DFT results

Hf2ZrSnO8 (P-42m) was studied in MACE-MPA-0 (machine-learned potential), where its compression modulus equals 217 GPa.
RhTa3Zr5 (Imm2) was studied in PET-OMat-S (machine-learned potential), where its compression modulus equals 115 GPa.
Within rigid-ion Morse (force field), O10Sn2TiZn2Zr (Cm) is found to have a compression modulus of 153 GPa.
SSc2Se2 (Immm) was studied in PBEsol, where its compression modulus equals 55 GPa.
Within PET-OMat-S (machine-learned potential), AlAu6Pd2 (C2/m) is found to have a compression modulus of 136 GPa.
Ga3Pd2Sc6Sn (I4mm) was studied in PBEsol, where its compression modulus equals 91 GPa.
SeTeTi6 (Pm-3) was studied in PBEsol, where its compression modulus equals 125 GPa.
Within PBEsol, NTiZr (Pmn2_1) is found to have a compression modulus of 197 GPa.